First-principles data

At the r2SCAN level, neutral antisite zinc on the magnesium sublattice in trigonal MgAu2ZnAl (P3m1) (supercell of 30 atoms) shows an average nearest-neighbor outward relaxation at the defect site of -0.005 Å and a largest displacement magnitude among host-lattice atoms of 0.081 Å.